Computed values

Q: What does r²SCAN give for CuZnSe2 [Pmn21]?
A: The shortest Cu–Se distance is 2.36 Å and the shortest Zn–Se distance is 2.44 Å.

Q: What does r²SCAN give for hexagonal Zr4SnC2As [P-6m2, no. 187]?
A: The shortest Zr–C distance is 2.33 Å, the shortest Zr–As distance is 2.75 Å and the shortest Zr–Sn distance is 3.11 Å.

Q: What does r²SCAN give for tetragonal Np2Co2In [P4/mbm, no. 127]?
A: The shortest Np–Co distance is 2.74 Å and the shortest Co–In distance is 2.96 Å.

Task: estimate the r2SCAN+rVV10 result for monoclinic AsS (arsenic monosulfide) [C2/m, no. 12].
Answer: shortest As–S distance 2.28 Å

Task: estimate the r2SCAN+U result for triclinic PdCrF6 [P-1, no. 2].
Answer: shortest Cr–F distance 1.87 Å and shortest Pd–F distance 1.98 Å

Task: estimate the r²SCAN result for orthorhombic Sr3Mg3Ag2 [Pnma, no. 62].
Answer: shortest Mg–Ag distance 2.87 Å, shortest Sr–Ag distance 3.37 Å and shortest Sr–Mg distance 3.38 Å

Task: estimate the r2SCAN+U result for rhombohedral Cs2Cu2IrO6 [R-3m, no. 166].
Answer: shortest Cu–O distance 1.84 Å, shortest Ir–O distance 1.91 Å and shortest Cs–O distance 3.12 Å

Q: What does r²SCAN give for tetragonal Tl2CaF4 [I4/mmm, no. 139]?
A: The shortest Ca–F distance is 2.21 Å and the shortest Tl–F distance is 2.56 Å.

Q: What does r²SCAN give for Mg14NbSn [Amm2]?
A: The first-neighbor distance r(Mg–Mg) is 3.03 Å and the shortest Nb–Sn distance is 3.09 Å.

Q: What does r²SCAN give for monoclinic Gd6C3Cl5 [C2/m, no. 12]?
A: The shortest Gd–C distance is 2.45 Å and the shortest Gd–Cl distance is 2.70 Å.

Q: What does r2SCAN+rVV10 give for orthorhombic GaGeAt [Cmcm, no. 63]?
A: The shortest Ga–Ge distance is 2.44 Å and the shortest Ga–At distance is 2.81 Å.

Q: What does r²SCAN give for monoclinic BaSr17 [C2/m, no. 12]?
A: The first-neighbor distance r(Sr–Sr) is 4.29 Å and the shortest Ba–Sr distance is 4.31 Å.

Q: What does r²SCAN give for Ir5Ga4Al [P4/mmm]?
A: The shortest Ir–Al distance is 2.59 Å and the shortest Ir–Ga distance is 2.60 Å.

Q: What does r²SCAN give for cubic ordered K0.25Li0.75US3 [Im-3, no. 204]?
A: The shortest Li–S distance is 2.60 Å, the shortest U–S distance is 2.61 Å and the shortest K–S distance is 3.51 Å.

Task: estimate the r²SCAN result for orthorhombic Ca2Ni2GaC [Immm, no. 71].
Answer: shortest Ni–C distance 1.76 Å, shortest Ni–Ga distance 2.37 Å and shortest Ca–C distance 2.60 Å

Task: estimate the r2SCAN+rVV10 result for monoclinic ZnInSnCl5 [C2/c, no. 15].
Answer: shortest Zn–Cl distance 2.27 Å, shortest Sn–Cl distance 2.73 Å and shortest In–Cl distance 2.94 Å